Computed values

Task: estimate the DFT (r2SCAN) result for TaVPd₁₀ (space group No. 12) (same cell size and shape as HfTaPd₁₀).
Answer: density of states within about 0.4 eV of the Fermi energy 0.715 states/eV per atom, DOS spin polarization near EF 24.87 % and maximum atom-resolved spin moment 1.833 μ_B

Q: What does DFT (LDA) give for TaAlB (space group No. 63)?
A: The density of states within about 0.4 eV of the Fermi energy is 0.356 states/eV per atom.